KNaTa2O6 (space group Amm2), +4.5% biaxial strain in the (001) plane / PBEsol / lowest ω$_{opt}$(Γ) (< 0 if imaginary) -261.8 cm-1 / orientationally averaged electronic relative permittivity ε$_r$,∞ 5.613 / zero-frequency electronic refractive index (directional average) 2.369
Fe$_3$Mn (space group P6$_3$/mmc, no. 194) / PET-OMat-S (machine-learned potential) / lowest ω$_{opt}$(Γ) (< 0 if imaginary) 159.7 cm-1